DFT results

According to DFT (LDA), rhombohedral CaMgSe2 (R-3m, rhombohedral) has a conduction-band effective mass of 0.43 m_e.
According to DFT-r2SCAN, tetragonal SrYZn (I4/mmm, tetragonal) has a formation energy per atom of -0.1 eV atom⁻¹.
At the DFT-HSE06 level, orthorhombic Ni2W (Immm, orthorhombic) ((001) in-plane biaxial strain of +1%) shows a mean atomic volume of 12 Å^3/atom.
According to DFT-PBEsol, monoclinic ordered Cu5Sn0.5Ge0.5 (C2/m, monoclinic) (pressurized to 3 GPa) has a frequency of the lowest Γ-point optical mode (negative values denote imaginary frequencies) of 73.65 cm⁻¹.
According to DFT-r2SCAN, orthorhombic ordered Sn0.1Ge0.3Si0.6 (Imm2, orthorhombic) has a frequency of the lowest Γ-point optical mode (negative values denote imaginary frequencies) of 59.53 cm⁻¹.
At the r²SCAN+SOC level, orthorhombic AgAuIn3Sn (Pmm2, orthorhombic) shows a formation energy per atom of -0.1 eV atom⁻¹.
According to PBEsol+SOC, Mg2Co3Ga (R-3m) (+1% biaxial strain in the (0001) plane) has a calculated band gap of 0.0 eV.
According to DFT-r2SCAN, tetragonal AgAs2In3Se2 (P-4m2, tetragonal) has a mean atomic volume of 28 Å^3/atom.
At the DFT-HSE06 level, orthorhombic Ga2O3 (Pnma, orthorhombic) shows a calculated band gap of 3.4 eV. In experiments on Ga2O3 (C2/m), the band gap is 4.9 eV (direct).
At the DFT-r2SCAN level, rhombohedral As6Ga5In (R3, rhombohedral) shows a formation energy per atom of -0.4 eV atom⁻¹.
According to DFT-PBEsol, monoclinic ordered Cs1.25K0.75S0.5Se0.5 (Cm, monoclinic) (uniaxially strained by +1.2% along [100]) (remark: without LO-TO splitting) has a highest-frequency Γ mode without LO–TO splitting of 173 cm⁻¹.
At the DFT-r2SCAN level, rhombohedral F6InSb (R-3, rhombohedral) shows a frequency of the lowest Γ-point optical mode (negative values denote imaginary frequencies) of 86.50 cm⁻¹.
At the DFT-HSE06 level, hexagonal BCaMg2N3 (P63/mmc, hexagonal) ((0001) biaxial strain, ε∥ = -1.5%, ε⊥ = 0) shows a calculated direct band gap of 2.047 eV, an E_strained − E_unstrained of 4.169 meV atom⁻¹ and a mean biaxial stress (tension positive) of -3.227 GPa.
At the SCAN+rVV10 level, cubic Br3PSr3 (Pm-3m, cubic) shows a formation energy per atom of -2.2 eV atom⁻¹.
At the DD-RSH-CAM level, monoclinic BaCd2Cs2Se4 (C2/m, monoclinic) shows a calculated direct band gap of 3.124 eV.
At the DFT-r2SCAN level, orthorhombic Mg2O3Zn (Immm, orthorhombic) (pressurized to 2 GPa) shows a lattice parameter a of 2.978 Å, a cell length b of 4.205 Å, a length of lattice vector c of 8.925 Å, a theoretical density of 4.813 g/cm³, a mean nearest-neighbor separation of 2.088 Å and a minimum first-shell coordination distance d_min of Zn of 2.102 Å.